First-principles data

Si(111), with one H on each top Si atom, surface Si atom (bonded to H and 2 Si, and to O of the adsorbate; 0.2 Å above the adsorbate-free surface's top heavy atom) beside reacted N2O (split into N2 (with no bond to the surface) and O (on Si)), coverage 0.87 per nm²; r²SCAN ΔSCF on r²SCAN+rVV10 geometries (remark: other products may be lower); Si 2p3/2 binding energy (referenced to the vacuum level of the adsorbate-free surface, calibrated to one measured line): 104.85 eV; Si 2p3/2 binding energy shift relative to the substrate peak: 0.86 eV; Si 2p3/2 XPS shift due to initial-state effects, measured from the substrate's own peak: 0.23 eV; core-hole screening contribution to the Si 2p3/2 BE shift relative to the substrate signal: 0.63 eV